Simulation summary

| Crystal | Space group | Functional | Theoretical Eg (direct) [eV] |
|---|---|---|---|
| MgMo(OH)6 | #1 | r2SCAN+U+rVV10 | 1.91 |